Compound & Space group & System & Theory & Vacuum work function [eV] \\
\hline
Ni3Ge2 & R-3m & (0001) surface, 18.3 Å film & LDA & 4.81 \\
PtAuAg2 & No. 12 & (010) slab, 8.5 Å film & r2SCAN+SOC & 4.60 \\
Pt2Au2Cu3 & No. 2 & (010) slab, 10.7 Å film & r2SCAN+SOC & 5.16 \\
WAs2 & No. 36 & (010) slab, 5.9 Å film & MS-B86bl & 4.85 \\